Calculated properties

At the r2SCAN+U level, MnCrTi(PO4)3 (R3c) (at 300 K) shows a κL,a of 3.0 W/(m·K), a LTC along the b-axis of 3.0 W/(m·K) and a LTC along the c-axis of 2.9 W/(m·K).

At the r2SCAN+rVV10 level, VP₂S₆ (P1) (at 600 K) shows a lattice heat conductivity of 3.4 W/(m·K), an isotopically pure κph of 3.4 W/(m·K), a polycrystalline lattice thermal conductivity (100 nm grain size) of 2.5 W/(m·K), a phonon thermal diffusivity of 1.8 mm²/s, a CV/V of 1.86 MJ/(m³ K) and a heat-capacity-weighted mean anharmonic linewidth relative to frequency (%) of 2.7.

According to r2SCAN+rVV10, GaSiS3 (P-31m) (at 300 K) has a lattice heat conductivity of 3.5 W/(m·K), an isotopically pure κph of 3.5 W/(m·K), a polycrystalline lattice thermal conductivity (100 nm grain size) of 2.4 W/(m·K), a phonon thermal diffusivity of 2.0 mm²/s, a CV/V of 1.78 MJ/(m³ K) and a heat-capacity-weighted mean anharmonic linewidth relative to frequency (%) of 3.5.

According to r2SCAN+rVV10, SrCaY4S8 (R3m) (at 600 K) has a κL,a of 2.0 W/(m·K), a LTC along the b-axis of 2.0 W/(m·K) and a LTC along the c-axis of 2.1 W/(m·K).

According to r2SCAN+rVV10, SnAg₂Te₂S (Cmc2₁) (at 300 K) has a κL,a of 0.37 W/(m·K), a LTC along the b-axis of 0.43 W/(m·K) and a LTC along the c-axis of 0.47 W/(m·K).

At the r2SCAN+rVV10 level, ordered Ba₀.₅Sr₀.₂₅Ca₀.₂₅S (P2/m) (at 300 K) shows a lattice heat conductivity of 4.7 W/(m·K), an isotopically pure κph of 4.7 W/(m·K), a polycrystalline lattice thermal conductivity (100 nm grain size) of 2.6 W/(m·K), a phonon thermal diffusivity of 3.4 mm²/s, a CV/V of 1.37 MJ/(m³ K) and a heat-capacity-weighted mean anharmonic linewidth relative to frequency (%) of 1.8.

According to DFT-r2SCAN, HfAlCuS₄ (Imma) (at 600 K) has a lattice heat conductivity of 1.9 W/(m·K), an isotopically pure κph of 1.9 W/(m·K), a polycrystalline lattice thermal conductivity (100 nm grain size) of 1.3 W/(m·K), a phonon thermal diffusivity of 0.88 mm²/s, a CV/V of 2.14 MJ/(m³ K) and a heat-capacity-weighted mean anharmonic linewidth relative to frequency (%) of 7.8.

At the DFT-r2SCAN level, Pr₂O₂Se (P3̄m1) (at 600 K) shows a κL,a of 6.8 W/(m·K), a LTC along the b-axis of 6.8 W/(m·K) and a LTC along the c-axis of 4.8 W/(m·K).

At the DFT-r2SCAN level, orthorhombic perovskite MgNaH₃ (at 300 K) shows a lattice heat conductivity of 6.0 W/(m·K), an isotopically pure κph of 6.1 W/(m·K), a polycrystalline lattice thermal conductivity (100 nm grain size) of 4.1 W/(m·K), a phonon thermal diffusivity of 2.9 mm²/s, a CV/V of 2.09 MJ/(m³ K) and a heat-capacity-weighted mean anharmonic linewidth relative to frequency (%) of 3.7.

According to DFT-r2SCAN, rhombohedral YOF (R3̄m) (at 300 K) has a κL,a of 8.5 W/(m·K), a LTC along the b-axis of 8.5 W/(m·K) and a LTC along the c-axis of 5.9 W/(m·K).

At the DFT-r2SCAN level, sulvanite-type TaCu₃Se₄ (at 300 K) shows a lattice heat conductivity of 5.7 W/(m·K), an isotopically pure κph of 5.7 W/(m·K), a polycrystalline lattice thermal conductivity (100 nm grain size) of 2.6 W/(m·K), a phonon thermal diffusivity of 3.3 mm²/s, a CV/V of 1.73 MJ/(m³ K) and a heat-capacity-weighted mean anharmonic linewidth relative to frequency (%) of 1.9.

At the r2SCAN+rVV10 level, InLaBa₃S₆ (R3̄c) (at 600 K) shows a κL,a of 0.91 W/(m·K), a LTC along the b-axis of 0.91 W/(m·K) and a LTC along the c-axis of 1.3 W/(m·K).

According to DFT-r2SCAN, RuSr₃NaO₆ (R3̄c) (at 300 K) has a lattice heat conductivity of 5.0 W/(m·K), an isotopically pure κph of 5.0 W/(m·K), a polycrystalline lattice thermal conductivity (100 nm grain size) of 3.5 W/(m·K), a phonon thermal diffusivity of 2.0 mm²/s, a CV/V of 2.45 MJ/(m³ K) and a heat-capacity-weighted mean anharmonic linewidth relative to frequency (%) of 1.7.

At the DFT-r2SCAN level, β-AgVO3 (Cm) (at 300 K) shows a κL,a of 0.92 W/(m·K), a LTC along the b-axis of 2.3 W/(m·K) and a LTC along the c-axis of 0.82 W/(m·K).

According to DFT-r2SCAN, GdY7O12 (I212121) (at 600 K) has a κL,a of 5.3 W/(m·K), a LTC along the b-axis of 5.2 W/(m·K) and a LTC along the c-axis of 5.2 W/(m·K).

According to DFT-r2SCAN, Hf₂N₂Se (P3̄m1) (at 600 K) has a κL,a of 8.4 W/(m·K), a LTC along the b-axis of 8.4 W/(m·K) and a LTC along the c-axis of 3.6 W/(m·K).

According to r2SCAN+U, FeSeO₄F (P1̄) (at 600 K) has a κL,a of 1.9 W/(m·K), a LTC along the b-axis of 1.8 W/(m·K) and a LTC along the c-axis of 2.0 W/(m·K).

According to DFT-r2SCAN, Ga₂ZnO₄ (Imma) (at 600 K) has a lattice heat conductivity of 8.8 W/(m·K), an isotopically pure κph of 8.9 W/(m·K), a polycrystalline lattice thermal conductivity (100 nm grain size) of 5.3 W/(m·K), a phonon thermal diffusivity of 2.4 mm²/s, a CV/V of 3.75 MJ/(m³ K) and a heat-capacity-weighted mean anharmonic linewidth relative to frequency (%) of 3.9.

At the r2SCAN+rVV10 level, haydeeite (Cu₃MgO₆H₆Cl₂) (at 300 K) shows a κL,a of 6.1 W/(m·K), a LTC along the b-axis of 6.1 W/(m·K) and a LTC along the c-axis of 2.2 W/(m·K).

At the DFT-r2SCAN level, NbGa₃Sr₃Si₂O₁₄ (P321) (at 300 K) shows a κL,a of 1.6 W/(m·K), a LTC along the b-axis of 1.6 W/(m·K) and a LTC along the c-axis of 2.4 W/(m·K).

According to DFT-r2SCAN, Co₂Ca₄BaN₄ (P4/ncc) (at 600 K) has a lattice heat conductivity of 2.1 W/(m·K), an isotopically pure κph of 2.2 W/(m·K), a polycrystalline lattice thermal conductivity (100 nm grain size) of 1.7 W/(m·K), a phonon thermal diffusivity of 1.0 mm²/s, a CV/V of 2.08 MJ/(m³ K) and a heat-capacity-weighted mean anharmonic linewidth relative to frequency (%) of 3.7.

According to DFT-r2SCAN, Gd3MnAlS7 (P63) (at 300 K) has a κL,a of 1.5 W/(m·K), a LTC along the b-axis of 1.5 W/(m·K) and a LTC along the c-axis of 2.3 W/(m·K).

According to DFT-r2SCAN, ThPr₂S₅ (Pnma) (at 600 K) has a κL,a of 1.1 W/(m·K), a LTC along the b-axis of 1.5 W/(m·K) and a LTC along the c-axis of 1.3 W/(m·K).

At the DFT-r2SCAN level, TiCu₄Se₄ (I4̄2m) (at 300 K) shows a lattice heat conductivity of 3.3 W/(m·K), an isotopically pure κph of 3.3 W/(m·K), a polycrystalline lattice thermal conductivity (100 nm grain size) of 1.6 W/(m·K), a phonon thermal diffusivity of 1.7 mm²/s, a CV/V of 1.98 MJ/(m³ K) and a heat-capacity-weighted mean anharmonic linewidth relative to frequency (%) of 3.3.

At the DFT-r2SCAN level, KSmHP3O10 (P-1) (at 300 K) shows a κL,a of 1.7 W/(m·K), a LTC along the b-axis of 1.2 W/(m·K) and a LTC along the c-axis of 1.2 W/(m·K).

At the DFT-r2SCAN level, BeLi₂SiS₄ (I4̄) (at 600 K) shows a κL,a of 6.6 W/(m·K), a LTC along the b-axis of 6.6 W/(m·K) and a LTC along the c-axis of 7.3 W/(m·K).

At the DFT-r2SCAN level, RhSrBaO₃ (C2/m) (at 600 K) (remark: metallic, and in good metals electrons carry most of the heat; the lattice part leaves out scattering by electrons, so may be too high) shows a κL,a of 2.3 W/(m·K), a LTC along the b-axis of 3.5 W/(m·K) and a LTC along the c-axis of 1.9 W/(m·K).

According to DFT-r2SCAN, Cu2CoSnS4 (I-42m) (at 600 K) has a lattice heat conductivity of 4.4 W/(m·K), an isotopically pure κph of 4.4 W/(m·K), a polycrystalline lattice thermal conductivity (100 nm grain size) of 2.5 W/(m·K), a phonon thermal diffusivity of 2.1 mm²/s, a CV/V of 2.08 MJ/(m³ K) and a heat-capacity-weighted mean anharmonic linewidth relative to frequency (%) of 4.3.

At the r2SCAN+U level, IrMnZnO₆ (P3̄1c) (at 600 K) shows a κL,a of 4.8 W/(m·K), a LTC along the b-axis of 4.8 W/(m·K) and a LTC along the c-axis of 2.6 W/(m·K).

According to DFT-r2SCAN, RhTi₂ (I4/mmm) (at 600 K) (remark: metallic, and in good metals electrons carry most of the heat; by r2SCAN, their part is 75 W/(m K) at 300 K; the lattice part leaves out scattering by electrons, so may be too high) has a κL,a of 16 W/(m·K), a LTC along the b-axis of 16 W/(m·K) and a LTC along the c-axis of 8.9 W/(m·K).

At the r2SCAN+rVV10 level, BiCs₃O₃ (P2₁3) (at 300 K) shows a lattice heat conductivity of 0.69 W/(m·K), an isotopically pure κph of 0.69 W/(m·K), a polycrystalline lattice thermal conductivity (100 nm grain size) of 0.58 W/(m·K), a phonon thermal diffusivity of 0.50 mm²/s, a CV/V of 1.39 MJ/(m³ K) and a heat-capacity-weighted mean anharmonic linewidth relative to frequency (%) of 4.6.

According to r2SCAN+rVV10, Rb2TiP2 (Ibam) (at 600 K) has a lattice heat conductivity of 1.0 W/(m·K), an isotopically pure κph of 1.0 W/(m·K), a polycrystalline lattice thermal conductivity (100 nm grain size) of 0.96 W/(m·K), a phonon thermal diffusivity of 0.80 mm²/s, a CV/V of 1.30 MJ/(m³ K) and a heat-capacity-weighted mean anharmonic linewidth relative to frequency (%) of 7.0.